DFT-r2SCAN predicts that a N-for-O substitution paired with a native Zn interstitial in wurtzite zinc oxide (charge +1) (remark: such values missed their lab check, which had only other elements) has an initial-state shift in Zn 2p core-electron binding energy (ΔCEBE) from its perfect-crystal value, for a single atom 3.0 Å from the defect center of 0.93 eV, an initial-state Zn 2p BE shift vs. pristine bulk (one atom at 3.7 Å from the defect center, lower-valued of 2 distinct environments there) of 0.55 eV, a Zn 2p BE shift vs. defect-free bulk in the initial-state approximation (single atom 3.7 Å from the defect centre, higher-valued of 2 environments at this distance) of 0.61 eV and an initial-state shift in Zn 2p core-electron binding energy (ΔCEBE) from its perfect-crystal value, for a single atom 3.8 Å from the defect center of 0.68 eV.
DFT-r2SCAN predicts that Sn on Ga's site next to interstitial F in InGaZnO4 (P2/m) (Ga and Zn ordered in rows, charge 0) (remark: such values missed their lab check, which had only other elements) has a mean initial-state Zn 2p binding energy shift of 2 atoms at 2.6 Å from the defect centre, relative to the pristine crystal of -0.20 eV, a mean initial-state In 3d binding energy shift of 2 atoms at 3.2 Å from the defect centre, relative to the pristine crystal of 0.16 eV, an initial-state shift in In 3d core-electron binding energy (ΔCEBE) from its perfect-crystal value, for a single atom 3.9 Å from the defect center of 0.10 eV and an initial-state shift in Ga 2p core-electron binding energy (ΔCEBE) from its perfect-crystal value, for a single atom 4.1 Å from the defect center of 0.22 eV.